Computed values

Crystal	System	Functional	Remark	IR intensity per cell with the field normal to the surface [km/mol]
(110) surface of silicon covered by hydrogen atoms	band of the bend of SiH bonded to three Si (4 modes per cell) at the reacting site before the step H* + H* → H2(g) (at two bonded surface atoms (Si-H and Si-H)), 1.3 nm² cell	rev-vdW-DF2	not checked against measurements	2.4
α-quartz SiO2(0001) with 9.7 F per nm²	band of the Si-F stretch of F bonded to Si (the lower in wavenumber of 2 such; one mode per cell), 1.4 nm² cell	rev-vdW-DF2	not checked against measurements	120